Calculated properties

Calculations on hexagonal Ti (0001)/1:2 ordered perovskite Ba₃MgNb₂O₉ (0001) with r²SCAN+rVV10 with HSE06 band edges (remark: this method failed a lab check: a barrier's change between two metals on one substrate) yield an electron barrier of 0.283 eV and a hole barrier of 3.98 eV. Calculations on AuMg on HfO₂ with r²SCAN (remark: a learned potential made the glass; this method failed a lab check: effective work function on HfO₂) yield an effective work function of 3.56 eV. Calculations on tetragonal ZnSnAs₂ (110)/tetragonal Zn₃P₂ (100) with r²SCAN+rVV10 with HSE06 band edges yield a valence offset (film less substrate) of 0.0665 eV and a conduction offset (film less substrate) of -0.461 eV. Calculations on α-Nd₂S₃ (101)/cubic Ge (110), coincidence cell 2 with r²SCAN+rVV10 with HSE06 band edges (remark: 4f levels left out) yield a valence offset (film less substrate) of -1.42 eV and a conduction offset (film less substrate) of -0.664 eV.